Calculations on the (11-20) surface of Mo3MnGa2C2 (P3m1) (6.0 Å film) with HSE06 hybrid DFT (remark: doubtful: it includes the strain energy of another functional's geometry) yield a surface energy of 2.15 J/m2.
With r2SCAN meta-GGA, we obtain for a neutral vacancy on the cobalt sublattice in orthorhombic CoAl3 (Cmcm, #63) (24-atom cell) a density of states within about 0.4 eV of the Fermi level of 0.305 states/eV per atom.
Calculations on monoclinic Tl2ZrBr6 (C2/m, #12) with optB88-vdW yield a formation energy of -1.55 eV/atom.
Calculations on Ti12Zn3Sn (Im-3m) with HSE06 hybrid DFT (remark: doubtful: it includes the strain energy of another functional's geometry) yield a formation energy of -0.10 eV/atom.
With HSE06 hybrid DFT, we obtain for Mn substituting for Fe (next to 3 Co, 7 Fe and 4 Ga) in Fe4CoGa2 (R-3m) (1 in 16) a density of states within about 0.4 eV of the Fermi level of 0.306 states/eV per atom, a spin polarisation near the Fermi level of -34.56 %, a net spin moment of the cell of 52.35 μB and a largest spin moment on one atom of 3.846 μB.
With DFT (PBEsol), we obtain for trigonal strontium nitride hydride (P-3m1, #164) a volume of 19.1 Å³/atom.
Calculations on a thin (001)-oriented layer of MgZr (about 10 Å thick ({100} on the underlying cubic axes), with Cd for the outermost Mg) with DFT (PBEsol) yield a theoretical band gap of 0.00 eV.
Calculations on orthorhombic SrCa2In2Ge (Cmcm, #63) with r2SCAN meta-GGA yield a lattice constant a of 4.581 Å, a lattice constant b of 11.78 Å and a lattice constant c of 13.54 Å.